First-principles data

At the optB88-vdW level, the (101) surface of WCo3Al2 in P4/mmm (10.5 Å film) shows a D(E) averaged from about 0.2 eV below to about 0.2 eV above EF of 0.655 states/eV per atom, a spin polarization near the Fermi level of 5.19 % and a maximum local spin moment of 0.793 μ_B. At the DFT (LDA) level, a (001) slab of Au2Ag8Zn in C2/m, no. 12 (12.3 Å film) shows a D(E) averaged from about 0.2 eV below to about 0.2 eV above EF of 0.272 states/eV per atom. At the WC level, a (11-20) slab of PtAuBi2 in R-3m, no. 166 (8.0 Å film) shows a D(E) averaged from about 0.2 eV below to about 0.2 eV above EF of 0.528 states/eV per atom. At the DFT-r2SCAN level, a (110) slab of Mg4GaSn5 in P4/mmm, no. 123 (9.4 Å film) (remark: doubtful) shows a D(E) averaged from about 0.2 eV below to about 0.2 eV above EF of 0.319 states/eV per atom.